pyrochlore La₂Ti₂O₇, Ce-for-La substitution, 1/8 substitution / DFT (PBE) / lattice constant a: 10.47 Å / mean distance from the doped site to its 2 nearest neighbours: 2.217 Å / change in volume per atom: -0.343 %
SnS2 (space group I-42d) / DFT (PBE) / lattice constant a: 6.108 Å / lattice constant c: 9.874 Å / density: 3.296 g/cm³ / mean distance to the nearest neighbour: 2.435 Å / shortest distance between two atoms: 2.435 Å; vs measured: SnS2 (hexagonal, P-3m1): density = 4.5 g/cm³